compound & case & theory & remark & result \\
\hline
clean Ru(0001) surface & reaction SiH2(NEt2)2 → C8H21N2Si* + H* (by C-H scission; SiH2(NEt2)2 = bis(diethylamino)silane) at a full inhibitor layer of butanethiol (bound by BuSH → C4H9S* + ½ H2; 5.7 per nm²), 1.57 nm² supercell, gas pressure 10 Pa & transition-state theory on optB88-vdW//r²SCAN+rVV10 & not checked against measurements; a higher saddle may lie on the way; an unconfirmed saddle; the inhibitors move aside, over an unknown barrier; with estimated vibrations & Arrhenius E$_{a}$ of the reaction from the adsorbed state at 250 °C 3.04 eV; lg(k/s⁻¹) for the reaction starting from the adsorbed state, 250 °C -17.8; log10 of the reverse rate constant in s⁻¹ at 250 °C 9.7; decadic logarithm of the reaction probability per incident molecule at 250 °C -30.0 \\
amorphous HfO$_{2}$ with 6.7 OH/nm² & reaction O-[C4H12NSi]* + MoO2Cl2 → O-MoOCl2(O[C4H12NSi])* at a full inhibitor layer of bis(dimethylamino)dimethylsilane (bound by SiMe2(NMe2)2 + H* → SiC4H12N* + C2H7N; 1.7 per nm²), slab cell with a surface area of 1.19 nm² & optB88-vdW//r²SCAN+rVV10 & not checked against measurements; an unconfirmed saddle; one patch of a glass that a learned potential made & saddle-point energy relative to the isolated reactants 0.72 eV; energy barrier with respect to the adsorbed state 2.37 eV \\
clean (100) surface of TiN & reaction Ru(chd)(CO)3 → Ru(chd)(CO)2* + CO* (Ru(chd)(CO)3 = tricarbonyl(1,3-cyclohexadiene)ruthenium) at a full inhibitor layer of aniline (bound by aniline → C6H6N* + ½ H2; 4.5 per nm²), less one molecule per cell,, slab cell with a surface area of 1.78 nm² & r²SCAN+rVV10 & not checked against measurements & energy change of reaction from isolated reactants to adsorbed products 0.05 eV \\
clean W(110) surface & reaction WF6 → WF5* + F*, slab cell with a surface area of 1.13 nm² & RPBE//r²SCAN+rVV10 & r2SCAN+rVV10 missed its lab check on barriers & saddle-point energy relative to the isolated reactants -0.24 eV \\
clean Cu(111) surface & reaction AlHMe2 → AlHMe* + Me* (AlHMe2 = hydridodimethylaluminium) at a full inhibitor layer of butanethiol (bound by BuSH → C4H9S* + ½ H2; 6.1 per nm²), 1.48 nm² supercell, gas pressure 10 Pa & transition-state theory on optB88-vdW//r²SCAN+rVV10 & not checked against measurements; from a constrained structure, not a true saddle; the inhibitors move aside, over an unknown barrier; the top may be a constrained point on the way into the layer; with estimated vibrations & lg(k/s⁻¹) for the reaction starting from the adsorbed state, 250 °C -6.6 \\
methylated amorphous SiO$_{2}$ with 2.8 × 10¹⁴ Si-CH$_{3}$/cm² and 1.4 × 10¹⁴ OH/cm² (SiOCH model) & tris(tert-butoxy)(hydroxy)silane adsorbed on a full inhibitor layer of (dimethylamino)trimethylsilane (bound by SiMe3(NMe2) + H* → SiC3H9* + C2H7N; 0.7 per nm²), slab cell with a surface area of 1.45 nm² & ωB97M-V//r²SCAN+rVV10 & not checked against measurements; one patch of a glass that a learned potential made; the slab may have a lower form & energy of molecular adsorption, with negative values meaning bound -1.03 eV \\